Simulation summary

In on Ta's site in amorphous Ru37Ta37N26, mean over sites / r²SCAN (remark: a learned potential made the glass) / In Bader charge: 0.82 e / Bader atomic volume of In: 15.2 Å^3 / In magnetic moment: 0 Bohr magnetons / nearest-neighbor distance of In: 2.31 Å
hexagonal N6Ta5 (P6_3/mcm), additional atom of indium, having taken the site of one Ta, which it pushed off / r²SCAN / net Bader charge of indium: 1.79 e / local magnetic moment on In: 0 Bohr magnetons / relaxation volume: 12.8 Å^3 / minimum In-N distance: 2.14 Å
cubic InP (F-43m), Ga(P) center, charge +4, atom: In with 3 P at 2.49 to 2.55 Å and 1 Ga at 3.07 Å, 3.0 Å from the defect / r²SCAN / In Bader charge q (ground state): 0.76 e / Bader charge difference Δq of In (defective minus pristine crystal): -0.08 e
tetragonal Mo2N (I4_1/amd), interstitial In (In(i)) diffusion / r²SCAN / Bader charge on In at the saddle point: 0.12 e / local magnetic moment on In in the transition state: 0 Bohr magnetons / relaxation volume at the saddle point: 27.6 Å^3 / d_min(In-Mo) at the TS: 2.39 Å / d_min(In-N) at the TS: 2.47 Å
α-cristobalite SiO2(101) surface with 2.4 OSi(CH3)3 and 2.4 OH groups per nm², In atom (bonded to 3 Cl, and to O of the surface) of intact adsorbed InCl3, coverage 0.61 per nm² / r²SCAN on r²SCAN+rVV10 geometries (remark: one of several forms of this termination) / ground-state q_Bader(In): 1.67 e / net Bader charge of the core-ionized indium atom, core-hole charge included: 2.06 e / gain in QTAIM electron population of the adsorbate due to the core hole (exaggerates the charge transfer): 0.16
one In atom on free-standing pristine monolayer 1H-MoS2, at 2% biaxial tension, where it lands / r²SCAN+rVV10 / In Bader charge: 0.74 e / shortest In-S distance: 2.88 Å
orthorhombic RhSi (Pnma), In(Si) center / r²SCAN / net Bader charge of indium: 0.69 e / local magnetic moment on In: 0 Bohr magnetons / relaxation volume: 9.1 Å^3 / minimum In-Rh distance: 2.58 Å / minimum In-Si distance: 2.75 Å
hexagonal B2Nb (P6/mmm), additional atom of indium, having taken the site of one B, which it pushed off / r²SCAN / net Bader charge of indium: 0.02 e / local magnetic moment on In: 0 Bohr magnetons / relaxation volume: 29.4 Å^3 / minimum In-B distance: 2.09 Å / minimum In-Nb distance: 2.65 Å